Computed values

We ran r2SCAN on r2SCAN+rVV10 geometries on a free-standing wurtzite (P6_3mc) ZnO(0001) slab with 7 cation layers (2×2 cell, 2 OH⁻ on the positive face and 2 H⁺ on the negative face, 1 Ca substituting Zn per 36 Å² cell, dopants in the outermost cation layer of the positive face) (remark: not checked against measurements) and found that its solution energy (taking up rock-salt CaO and giving off wurtzite ZnO) is -0.474 eV per Ca.
We ran DD-r2SCAN on the tungsten-silicon pair (W_Hf–Si_Hf) in monoclinic hafnium oxide (space group P21/c) (net spin moment: 1 μB for charge +1, 2 μB for charge 0, metastable defect configuration for charge +1) and found that its mass-weighted displacement ΔQ between the charge states (+1/0) is 1.70 amu^½ Å and its largest displacement of an atom between the charge states (+1/0) is 0.12 Å.
When the reaction Al(CH3CH(CH2)CH3)3Cl* → Al(CH3CH(CH2)CH3)2Cl* + CH3CH(CH2)CH3* on Al/Cu-terminated θ-CuAl2(101) is calculated with harmonic transition-state theory on rev-vdW-DF2 (remark: this method missed its lab check on barriers), the log10 of the forward rate constant in s⁻¹ (200 °C) is 9.4, the log10 of the forward rate constant in s⁻¹ (300 °C) is 9.9, the log10 of the forward rate constant in s⁻¹ (400 °C) is 10.3 and the log10 of the backward rate constant in s⁻¹ (300 °C, per site at unit coverages) is 2.1.
We ran PBEsol ΔSCF on r2SCAN+rVV10 geometries on a surface Ta atom (bonded to 3 N, and to O of the adsorbate; level with the adsorbate-free surface's top heavy atom; one of 3 alike) beside reacted iPrOH (split into C3H7O (on Ta) and H (on Ta)) on bare θ-TaN(0001), ending in Ta (surface concentration Γ = 1.12 nm⁻²) (remark: its lab check passed, but had no case like this; the surface is metastable, as it has a lower form; other products may be lower) and found that its core-level Ta 4f7/2 binding-energy shift (relative to the substrate's own line) is -0.46 eV.
When a single Fe adatom at a type-A step edge (square microfacet) of Ir(111) is calculated with transition-state theory on RPBE with r2SCAN+rVV10's prefactor (remark: the same calculation in r2SCAN+rVV10 missed its lab check on barriers), the rate per path of hopping along the step's foot (25 °C) is 0.84 s⁻¹, the rate per path of hopping along the step's foot (100 °C) is 320 s⁻¹, the rate per path of hopping along the step's foot (250 °C) is 280000 s⁻¹ and the rate per path of hopping along the step's foot (400 °C) is 1.2e+07 s⁻¹.
When a substrate-free TiO2 film (tetragonal rutile, P42/mnm) with (110) orientation and 6 layers of cations (2×1 surface cell, unpassivated surfaces, 2 Nd_Ti and 1 V_O per 38 Å² supercell, dopants in the central layers of the slab) is calculated with r2SCAN on r2SCAN+rVV10 geometries (remark: not checked against measurements), the solution energy (taking up hexagonal Nd2O3 and giving off rutile TiO2) is 0.544 eV per Nd and the magnitude of the change on doping in the vacuum-level step is 0.46 eV.
We ran DD-r2SCAN on the fluorine-vacancy pair (F_i–V_Si) in 4H-silicon carbide (hexagonal Si site, spin moment 0 μB in charge state +1 and 1 μB in charge state 0) (remark: the same atoms are lower as another defect; the spin is unsure; such values missed their lab check) and found that its vertical emission energy if radiative (electron capture at charge +1) is 2.82 eV and its vertical photoionization energy (hole release from charge +1) is 0.68 eV.
When the reaction of HF with Hf(OH)3(NHHfF3) in water to give HfF4 and Hf(OH)3(NH2) (un-ionized molecules at 1 M in pure water, without explicit solvation) is calculated with DLPNO-CCSD(T)/CBS//B3LYP-D4 plus ωB97M-V/SMD solvation (remark: checked against only a few measurements; the continuum hydrates HF too weakly), the Gibbs energy of reaction at 25 °C is -96.3 kJ/mol.
When SiH3Cl/Si-terminated Mo3Si(110) with an Br precoverage of 7.4 nm⁻² (A = 1.35 nm²) is calculated with rev-vdW-DF2, the Si-H bond length within the adsorbate is 1.49 Å and the Si-Cl bond length within the adsorbate is 2.08 Å.
We ran r2SCAN with HSE06 band edges on substitutional tantalum on the aluminum site in InAlP2 (space group P-4m2) and found that its zero phonon line (hole capture at charge 0) is 1.14 eV, its relaxation energy (hole capture at charge 0) is 0.14 eV and its emission width at 300 K (hole capture at charge 0) is 0.20 eV.
We ran PBEsol on a single Co adatom on Ru(0001) with 0.25 ML Ir substituted into the top layer (remark: the same calculation in r2SCAN+rVV10 missed its lab check on metal adatoms; the added element's arrangement is assumed) and found that its adsorption energy from the free atom (negative if bound) is -4.721 eV.
When RuCl4 + (CH3)2NNH2 → Ru(CH3N(CH3)NH)Cl3 + HCl (protonolysis, gas phase) is calculated with transition-state theory with Eckart tunneling on PBE0-D3(BJ)//ωB97X-D3(BJ) (remark: the same calculation in ωB97M-V missed its lab check on rates; in ωB97M-V at 300 °C it's limited by collisions, so only an upper bound; a ground state's spin is unsure; overstated, as the saddle lies below the reactants), the log10 of the rate constant in cm³ molecule⁻¹ s⁻¹ (100 °C, high-pressure limit) is -9.5, the log10 of the rate constant in cm³ molecule⁻¹ s⁻¹ (200 °C, high-pressure limit) is -9.5, the log10 of the rate constant in cm³ molecule⁻¹ s⁻¹ (300 °C, high-pressure limit) is -9.9 and the log10 of the rate constant in cm³ molecule⁻¹ s⁻¹ (400 °C, high-pressure limit) is -10.5.
When P on In's site next to Se on P's site in zinc-blende InP (space group F-43m) (charge +1, C3v symmetry, local vibrational mode: the 4th highest of 5, mostly of atoms other than the defect's P, in a phonon gap) is calculated with r2SCAN (remark: its lab check passed, but had no case like this), the harmonic wavenumber is 266 cm-1.
We ran RPBE//r2SCAN+rVV10 on the reaction Sn-O-H* + SiH3(NiPr2) → Sn-O-SiH3* + HNiPr2 (next cycle's ligand exchange; following O-H* + SnCl4 → O-SnCl3* + HCl and then O-SnCl3* + H2O → O-SnCl2(OH)* + HCl and then O-SnCl2(OH)* + H2O → O-SnCl(OH)2* + HCl and then O-SnCl(OH)2* + H2O → O-Sn(OH)3* + HCl; the grafted Sn is bonded to one O and one OH of the surface) on α-cristobalite SiO2(101) with 4.9 single silanols per nm² (1.63 nm² cell) (remark: r2SCAN+rVV10 missed its lab check on barriers; a barrierless path may exist; other bonds change too; the starting surface has a lower form) and found that its reverse barrier (from the adsorbed products) is 1.28 eV and its overall barrier (largest rise from any state to a later one, desorption included) is 0.81 eV.
We ran RPBE//rev-vdW-DF2 on SiH3SiH2 adsorbed on Co/Si-terminated CoSi(100) precovered with 1.3 iPr-amd per nm² (1.56 nm² cell, iPr-amd: N,N'-diisopropylacetamidinate) (remark: the same calculation in rev-vdW-DF2 missed its lab check on clean surfaces; the clean surface's cell may differ in width) and found that its change in adsorption energy from the clean surface (positive if weaker) is 0.38 eV.
When substitutional chromium on the silicon site in Si2N2O (disilicon dinitride oxide) (space group Cmc21) (net spin moment: 3 μB for charge -1, 4 μB for charge -2) is calculated with r2SCAN (remark: such values missed their lab check), the relaxation energy (charge -1, from the geometry of charge -2) is 0.98 eV, the Huang Rhys factor (charge -1, from the geometry of charge -2) is 18, the effective phonon energy (charge -1, along the -1/-2 configuration coordinate) is 47 meV, the relaxation energy (charge -2, from the geometry of charge -1) is 0.89 eV, the Huang Rhys factor (charge -2, from the geometry of charge -1) is 17 and the effective phonon energy (charge -2, along the -1/-2 configuration coordinate) is 42 meV.